Simulation summary

Ti2CoAl (I4/mmm) was studied in PET-OMat-S (machine-learned potential), where its elastic constant C44 equals 97.41 GPa, its νH equals 0.292, its vL (polycrystal) equals 6.384 km/s, its shear sound speed (polycrystalline) equals 3.462 km/s and its θD from elastic constants equals 471.7 K.

Co4Cu5Pt (P3m1) was studied in hybrid DFT (HSE06), where its average DOS within approximately ±0.2 eV of the Fermi level equals 0.298 states/eV per atom, its electron spin polarization in an energy window around EF equals -23.53 % and its largest atomic spin magnetic moment equals 2.123 Bohr magnetons.

Within DFT (r2SCAN), In4CdP4Se (R3m) is found to have an a of 4.194 Å, a c-axis length of 51.81 Å, a ρ of 4.888 g/cm^3 and an average nearest-neighbor distance ⟨dNN⟩ of 2.554 Å.

Cr3Si-type NiV3 (-3% uniaxial strain along [111], other dimensions held) was studied in DFT-PBEsol, where its average DOS within approximately ±0.2 eV of the Fermi level equals 1.427 states/eV per atom, its energy difference ΔE with respect to the unstrained lattice equals 12.21 meV atom⁻¹ and its uniaxial stress σ (positive in tension) equals -10.68 GPa.

CoRh5 (P-3m1) was studied in rVV10, where its formation energy from the elements equals 0.03 eV atom⁻¹.

HfRh (P4/mmm) (on the lattice of TiRh) was studied in LDA (VWN), where its average DOS within approximately ±0.2 eV of the Fermi level equals 0.840 states/eV per atom and its mean Fermi speed equals 5.236 10⁵ m/s.

Within hybrid DFT (HSE06), Mo4TaZr (Cmmm) (remark: doubtful: it includes the strain energy of another functional's geometry) is found to have a formation energy from the elements of -0.10 eV atom⁻¹.

NbZr3Si2 (Cmcm) was studied in DFT (r2SCAN), where its formation energy from the elements equals -0.79 eV atom⁻¹.

Within DFT (r2SCAN), β-USi2 (+2% biaxial strain in the (10-10) plane) (remark: without LO-TO splitting) is found to have an ω_max(Γ) of 426 1/cm.

In7PAs4Sb2 (R3m) was studied in vdW-DF2 (remark: doubtful: it includes the strain energy of another functional's geometry), where its formation energy from the elements equals -0.10 eV atom⁻¹.

SnGe3Te4 (R-3m) was studied in DFT (r2SCAN), where its a equals 4.288 Å, its c-axis length equals 42.17 Å, its ρ equals 6.282 g/cm^3 and its average nearest-neighbor distance ⟨dNN⟩ equals 3.018 Å.

Ni9AuBi2 (P4/mmm) was studied in DFT (r2SCAN), where its ρ equals 11.99 g/cm^3, its average nearest-neighbor distance ⟨dNN⟩ equals 2.611 Å, its a equals 3.751 Å, its c-axis length equals 11.25 Å and its mean distance d_avg of the 12 nearest atoms from the Bi site equals 2.675 Å.

C7F5N (Pc) was studied in r²SCAN+rVV10, where its computed min. direct gap equals 3.926 eV.

Au2NiCo3Mn2N (Fmm2) (-0.75% biaxial strain in the (001) plane) was studied in DFT-PBEsol, where its atomic volume equals 11.5 Å^3/atom.

Cu3AsS3Se (Cm) (-2.25% biaxial strain in the (010) plane) was studied in HSE12s (remark: doubtful), where its computed min. direct gap equals 0.859 eV.

ZnTiLa2As2O2 (P-4m2) (-1.5% uniaxial strain along [100]) was studied in DFT (r2SCAN), where its computed electronic band gap equals 0.00 eV.

Within B1WC, KLiSO4 (I-4) (on the lattice of LiAgSO4) is found to have a computed electronic band gap of 7.77 eV.

Within SOGGA, ordered Cd0.125Hg0.375Zn0.5Te (P3m1) is found to have an atomic volume of 30.7 Å^3/atom.

Rh8HfIn3 (P3m1) was studied in BEEF-vdW, where its atomic volume equals 16.9 Å^3/atom.

SnSrO3 (P4/mbm) was studied in hybrid DFT (HSE06), where its optical absorption threshold at 10 per micron equals 4.744 eV, its 589 nm reflectivity equals 10.05 %, its index of refraction at 589 nm equals 1.928, its 589 nm extinction coefficient equals 0.000, its index of refraction at 193 nm equals 2.143 and its 193 nm extinction coefficient equals 0.285.

MoV2Ge6 (C222) was studied in DFT-PBEsol, where its bulk modulus K equals 160 GPa.

Pd3NiCo4 (R-3m) was studied in PBEsol+DMFT, where its highest long-lived on-site d-electron moment in the paramagnetic (PM) phase equals 1.646 Bohr magnetons, its max. d-shell μ_inst equals 1.904 Bohr magnetons and its effective mass enhancement equals 4.923.

NbZr2Hf2S10 (P3m1) (at 2 GPa) was studied in rev-vdW-DF2, where its average DOS within approximately ±0.4 eV of the Fermi level equals 0.216 states/eV per atom.

C4H4N8O2 (P21/c) (+1.2% uniaxial strain along [001]) was studied in HISS (remark: doubtful), where its direction-averaged hole mass mh (harmonic mean) equals 3.691 m₀.

ordered IrNiGe0.5Si0.5 (P4mm) was studied in r²SCAN-L, where its average DOS within approximately ±0.2 eV of the Fermi level equals 0.899 states/eV per atom.

Within OFR2, V2Pd3 (I4/mmm) (-1.5% uniaxial strain along [110]) is found to have an average DOS within approximately ±0.2 eV of the Fermi level of 1.005 states/eV per atom.

C2HCl5 (Pnma) was studied in HSE06+D3, where its computed electronic band gap equals 6.37 eV.

Within DFT-PBEsol, Au4Cr (I4/m) (remark: doubtful) is found to have an electron spin polarization in an energy window around EF of 36.36 %.

Within hybrid DFT (HSE06), Sn5SSe3Te (R3m) is found to have a computed min. direct gap of 0.342 eV.

Co3Ru4Mo (Cmm2) (at 3 GPa) was studied in DFT-PBEsol, where its average DOS within approximately ±0.2 eV of the Fermi level equals 1.144 states/eV per atom, its electron spin polarization in an energy window around EF equals 3.93 % and its largest atomic spin magnetic moment equals 0.525 Bohr magnetons.

Within SevenNet-0 (machine-learned potential), Ca2Sr2SiGe (P-4m2) (at 1.5 GPa) is found to have an atomic volume of 32.4 Å^3/atom.

Within DFT-PBEsol, IrNa4S4 (C2/m) (remark: not the ground state) is found to have an average DOS within approximately ±0.2 eV of the Fermi level of 0.589 states/eV per atom, an electron spin polarization in an energy window around EF of -32.54 %, a Voigt–Reuss–Hill shear modulus of 9.70 GPa, an E_VRH of 25.91 GPa, a largest atomic spin magnetic moment of 1.065 Bohr magnetons and a νH of 0.335.